Calculated properties

1. MFM capacitor at V = 0 (film: Pca21 HfO2 (001), both electrodes: W (110)), 8 cation layers thick, bcc W strained to match the film, single domain with abrupt interfaces, polarization relative to cubic fluorite: RPBE on r2SCAN+rVV10 geometries (remark: the same calculation in r2SCAN+rVV10 missed its lab check; includes any change in the interface's bonding) Φ_n(P away from electrode) − Φ_n(P toward electrode) -0.46 eV